AsGa3Sb2 (Pmm2, No. 25), neutral V_Sb (site 2 of 3), 24-site supercell, all Δμ = 0 relative to the elemental phases; r2SCAN+rVV10; energy of formation 2.98 eV
Ag8AuIn3 (P3m1, No. 156), neutral Au_Ag (site 7 of 8), 48-site supercell, all Δμ = 0 relative to the elemental phases; r2SCAN+D3(BJ); energy of formation -0.21 eV
CdMgTe4Zn2 (I-4, No. 82), neutral V_Mg, 40-site supercell, all Δμ = 0 relative to the elemental phases; r²SCAN (remark: doubtful); energy of formation 3.81 eV
dilithium peroxide (LiO) (P-6m2, No. 187), neutral V_O, 48-atom host supercell, O-rich regime; r2SCAN+D3(BJ) (remark: doubtful: the cell, or its vacuum, may be too small for this result); energy of formation 0.25 eV
cubic Laves phase Rh2Yb, neutral Rh_Yb, 24-atom host supercell, Yb-rich regime; SevenNet-l3i5 (machine-learned potential); energy of formation 3.55 eV
CaNRhSi (P4/nmm, No. 129), neutral V_Si, 32-site supercell, all Δμ = 0 relative to the elemental phases; HSE06 (remark: doubtful: it includes the strain energy of another functional's geometry); energy of formation 6.16 eV
Al5GaIn2N8 (Cm, No. 8), neutral V_N (site 3 of 8), 32-site supercell, all Δμ = 0 relative to the elemental phases; r2SCAN+D3(BJ) (remark: doubtful: it includes the strain energy of another functional's geometry); energy of formation 4.91 eV
GeLaZr (P4/nmm, No. 129), neutral La_i, 24-site supercell, all Δμ = 0 relative to the elemental phases; vdW-DF3-opt2 (remark: doubtful: it includes the strain energy of another functional's geometry); energy of formation 1.36 eV
Bi4Sc5Te (I4/m, No. 87), neutral V_Bi, 30-site supercell, all Δμ = 0 relative to the elemental phases; r2SCAN+D3(BJ); energy of formation 3.42 eV
In7P6Sb (P1, No. 1), neutral V_P (site 6 of 6), 28-site supercell, all Δμ = 0 relative to the elemental phases; r²SCAN; energy of formation 2.90 eV
V3Mo2Rh (P4/mmm), neutral Mo vacancy, 24-atom cell, from the pure elements; HSE06 (remark: doubtful: it includes the strain energy of another functional's geometry); energy of formation 3.54 eV
TiNiSi4 (C2/m), neutral Ti-on-Ni antisite, 36-atom cell, from the pure elements; LDA (remark: doubtful: it includes the strain energy of another functional's geometry); energy of formation 1.79 eV